Calculated properties

## diamond cubic Si, substitutional niobium dopant (Nb_Si), charge 0, spin 1/2, about D2d symmetry, nucleus: Nb with 4 Si at 2.51 to 2.52 Å, part of the defect and with the most spin
HSE06 results
remark: transition-metal guests' couplings missed their lab check; much of the isotropic part may be the PAW potential's error; the PAW potential put a test molecule's isotropic part far off; the orbital term is left out, and may be large
⁹³Nb isotropic hyperfine coupling constant: -31.7 MHz

## alpha-quartz SiO2, niobium-on-silicon substitution (Nb_Si), charge 0, spin 1/2, about C2 symmetry, nucleus: Nb with 4 O at 1.89 to 1.90 Å, part of the defect and with the most spin
DD-PBE0 on HSE06 geometries results
remark: transition-metal guests' couplings missed their lab check; much of the isotropic part may be the PAW potential's error; the PAW potential put a test molecule's isotropic part far off; the orbital term is left out, and may be large
⁹³Nb isotropic hyperfine coupling constant: 169 MHz